With transition-state theory on r²SCAN+rVV10, we obtain for the reaction Si-H* + Si2Cl6 → Si-Si(SiCl3)Cl2* + HCl on 2×1-reconstructed Si(100) with both atoms of each dimer terminated by one H apiece (supercell area 1.18 nm², p$_{gas}$ = 10 Pa) (remark: this method missed its lab check on sticking probabilities; with estimated vibrations) a log10(A / s⁻¹) for the reaction from the adsorbed state at 250 °C of 12.7 and a log10(k/s⁻¹) from the adsorbed state at 250 °C of -4.9.

With DFT-PBEsol, we obtain for the band of the O-H stretch of OH bonded to Hf (the 3rd highest in wavenumber of 3 such; one mode per cell) at the reacting site before the step Hf-O-H* + SiH3(NiPr2) → Hf-O-SiH3* + HNiPr2 (earlier: HfCl4 binds at O-H and loses Cl as HCl, then H2O replaces the grafted group's Cl with OH, releasing HCl (three times)) on Q³ α-cristobalite SiO$_{2}$(101) surface (4.9 SiOH nm⁻²) (1.6 nm² per periodic cell) (remark: not checked against measurements; rough, from few k-points) a per-cell infrared absorption intensity summed over x and y in the surface plane of 53 km/mol.